the gas-phase dissociative electron attachment e⁻ + BMe2(OPh) → BMe2 + OPh⁻ by r2SCAN-D4//ωB97X-D3(BJ) (remark: not checked against measurements) → thermochemical threshold energy at 0 K 2.56 eV
WSSe homobilayer with atomic sequence Se-W-S-S-W-Se from the bottom, on the sliding pathway from AbA BcB to AbA CaC, out-of-plane pressure of 2 GPa, stacking labeled bottom to top, anions in uppercase by r2SCAN+rVV10 (remark: not checked against measurements) → peak interlayer shear stress 784 MPa, 2D elastic constant C11 of one layer 145.4 N/m, 2D elastic constant C12 of one layer 30.0 N/m
Ni2Al3 (P-3m1, #164), random distribution of F on the Ni sublattice, defect-to-lattice-site ratio 6.0:100, corresponding to 15% of the nickel positions by GGA-PBEsol (remark: many defects may have changed form on relaxing) → root-mean-square displacement of the atoms from their lattice sites 0.31 Å, largest principal strain against the perfect crystal at equal volume (in any cell, uncertain by up to 2 points) 0.5 %
the gas-phase protolysis TaH2I3 + H2 → TaH3I2 + HI by transition-state theory with Eckart tunneling on r2SCAN-D4//ωB97X-D3(BJ) (remark: the same calculation in ωB97M-V missed its lab check on rates) → log10 of the rate constant in cm³ molecule⁻¹ s⁻¹ (100 °C, high-pressure limit) -32.0, log10 of the rate constant in cm³ molecule⁻¹ s⁻¹ (200 °C, high-pressure limit) -27.6, log10 of the rate constant in cm³ molecule⁻¹ s⁻¹ (300 °C, high-pressure limit) -24.7, log10 of the rate constant in cm³ molecule⁻¹ s⁻¹ (400 °C, high-pressure limit) -22.7
gaseous SiHF2Cl, name: chlorodifluorosilane by binary-encounter-Bethe (BEB) theory on G0W0 levels//ωB97X-D3(BJ) (remark: not checked against measurements) → electron energy at the peak of the ionization cross section 89 eV
hydroxylated bixbyite In2O3(111) surface with 3.4 bridging OH groups per nm², surface In atom (bonded to 5 O; 1.5 Å below the adsorbate-free surface's top heavy atom) beside the adsorbed product of the step O-GaMe2* + H2O → O-GaMe(OH)* + CH4 (earlier: GaMe3 binds at O-H and loses Me as CH4), θ = 0.56 nm⁻² by r2SCAN+rVV10 (remark: the product may have lower forms) → shortest bond length In-O 2.09 Å, longest bond length In-O 2.28 Å
oxidation by aqueous ClO⁻ of the Si-Si bond at a (100)-like Si(OH)F-Si edge site of the H-terminated Si10 cage model of silicon, 3 extra explicit H2O, [etchant] = 1 M, multistep oxidation pathway by ωB97M-V/SMD//B3LYP-D4 (remark: this method missed its lab check) → electronic energy of the reactant complex relative to the separated reactants -60.2 kJ/mol, electronic energy of the intermediate relative to the separated reactants (adduct) -81.6 kJ/mol, electronic energy of the second transition state relative to the separated reactants (Si-O forms, Si-Si breaks and O-Cl breaks) -63.8 kJ/mol, electronic energy of the product complex relative to the separated reactants -556.1 kJ/mol
Ru(0001), with a quarter layer of O in hcp hollows (2×2), band of the symmetric Ru-N stretch of N bonded to two C and two Ru (mixed with the motion of the slab's own bonds; skeletal bend at N bonded to two C and two Ru; one mode per cell) at the reacting site after the step Ti(NMe2)4 → Ti(NMe2)3* + NMe2*, A_cell = 1.0 nm² by rev-vdW-DF2 (remark: such values missed their lab check in r2SCAN+rVV10; the product may have lower forms) → harmonic wavenumber 318 cm-1